DFT results

Crystal  Space group  System  Method  Remark  Result
LaFe2C2  I4/mmm, no. 139  -  r²SCAN  -  average volume per atom 12.3 A^3/atom
NbW4V5  P4/mmm, no. 123  -  PET-OMat-S (machine-learned potential)  -  incompressibility 217 GPa
LiGaSnSe4  Aem2, no. 39  -  GGA-PBEsol  -  average volume per atom 25.6 A^3/atom
Ir4ZnGa3  P4/mmm, no. 123  -  r²SCAN  -  a-axis lattice constant 4.264 Å; c-axis length 6.048 Å; calculated density 15.76 g cm⁻³; mean nearest-neighbour distance 2.609 Å
Mg2Zn3S2Se3  Imm2, no. 44  biaxially strained by -1% in the (010) plane  vdW-DF2  -  electron band mass 0.17 m0
Mn3FeCo4  P4/mmm, no. 123  -  rVV10  -  formation enthalpy -0.03 eV atom⁻¹
Pt2Ga  P6_3/mmc, no. 194  -  HLE17  -  calculated energy band gap 0.00 eV
Cu2Ga2S5  P6_3/mmc, no. 194  -  rev-vdW-DF2  -  density of electronic states g(E) within roughly 0.4 eV on either side of the Fermi level 0.468 states/eV per atom
Cu2Cr3NbS8  R-3m, no. 166  -  r²SCAN  -  transverse wave speed c_T in a polycrystalline solid 3.144 km/s; Θ_D (elastic) 402.7 K
AgSeO2F  P2_1/m, no. 11  -  SevenNet-0 (machine-learned potential)  without LO-TO splitting  ω_max(Γ) 797 cm⁻¹
C12H8O4S4  C222_1, no. 20  biaxially strained by -2.4% in the (001) plane  r²SCAN+D3(BJ)  -  E_strained − E_unstrained 3.245 meV/atom; mean biaxial stress (tension positive) -2.256 GPa
Ca4Ir2NiPtN4  Fmmm, no. 69  -  PET-OMat-S (machine-learned potential)  -  Voigt–Reuss–Hill shear modulus 52.98 GPa; E_VRH 136.8 GPa; ν_H 0.291; longitudinal sound speed in the polycrystalline material 5.007 km/s; transverse wave speed c_T in a polycrystalline solid 2.718 km/s; Θ_D (elastic) 354.7 K